Calculated properties

Formula  Case  Method  Remark  Mean O K-edge absorption onset over 16 sites (cross-section threshold 0.25 Mb, 1 eV broadening, calibrated to the measured ZnO peak) [eV]  Oxygen K-edge X-ray absorption threshold, lowest of 16 sites, taken where the cross section reaches 0.25 Mb with 1 eV broadening and calibration against the measured peak of ZnO [eV]  Photon energy at which the O K-edge absorption cross-section rises to 0.25 Mb (highest of 16 sites, 1 eV broadening, calibrated on the experimental ZnO peak) [eV]  Site-to-site variation in the oxygen K-edge onset (1σ, 16 sites) [eV]  O K-edge XANES onset at 0.25 Mb (mean of the 3 sites with 1 In and 2 Ga nearest neighbours, broadened by 1 eV, energy scale aligned to the measured ZnO peak) [eV]  Average K-edge X-ray absorption threshold of the 4 oxygen sites bound to 1 In, 1 Ga and 2 Zn, taken where the cross section reaches 0.25 Mb with 1 eV broadening and calibration against the measured peak of ZnO [eV]
InGaZnO4 quenched into the amorphous state at 270 K ps⁻¹  O atom (of those within 4 Å) whose 1s level changes most at an O vacancy (charge +2)  LAK with a full core hole on r2SCAN geometries  such values missed their lab check; a learned potential made the glass; some sites aren't minima in HSE06; some sites include a lasting rearrangement of the glass  531.74  530.06  532.66  0.84  532.15  531.96